{"formula": "nickel disilicide", "sg": "Fm-3m, #225", "case": "neutral N at an interstitial site (N_i), 24-atom simulation cell, Si-rich chemical potentials", "xc": "PW91", "remark": "doubtful: it includes the strain energy of another functional's geometry", "defect formation energy [eV]": 2.0}
{"formula": "GeSi2", "sg": "Pm", "case": "neutral Ge vacancy (site 2 of 4), 24-atom cell, Si-rich", "xc": "LDA", "remark": "doubtful: it includes the strain energy of another functional's geometry", "defect formation energy [eV]": 3.5}
{"formula": "Li6SbAsO8", "sg": "P2", "case": "neutral Li vacancy (site 3 of 6), 32-atom cell, from the pure elements", "xc": "PBEsol", "defect formation energy [eV]": 5.1}
{"formula": "ordered Hf0.75Zr0.25O2", "sg": "I-42m, #121", "case": "neutral Hf vacancy (V_Hf) (site 2 of 2), vs. pure elements, 48 atoms/cell", "xc": "r2SCAN", "defect formation energy [eV]": 17.1}
{"formula": "WTiIr2O8", "sg": "Immm, #71", "case": "neutral O vacancy (V_O) (next to 1 Ir, 1 Ti and 1 W), vs. pure elements, 24 atoms/cell", "xc": "r2SCAN", "defect formation energy [eV]": 3.8}
{"formula": "YSi2TaO8", "sg": "I-4", "case": "neutral O vacancy (site 2 of 2), 24-atom cell, from the pure elements", "xc": "SevenNet-l3i5 (machine-learned potential)", "defect formation energy [eV]": 5.4}
{"formula": "ZrTiSi4", "sg": "Amm2", "case": "neutral Zr vacancy, 30-atom cell, from the pure elements", "xc": "optB88-vdW", "remark": "doubtful: it includes the strain energy of another functional's geometry", "defect formation energy [eV]": 3.3}
{"formula": "Sr2SeS", "sg": "P4/nmm", "case": "neutral Sr vacancy (next to 1 S and 5 Se), 32-atom cell, from the pure elements", "xc": "PBE+D3(BJ)", "remark": "doubtful: it includes the strain energy of another functional's geometry", "defect formation energy [eV]": 7.2}